InGaSe2 in R3m by LDA -> elastic constant C44 9.03 GPa